With DFT (LDA), we obtain for Ni5Sn (space group Cmmm) a V/N of 11.3 Å³ per atom.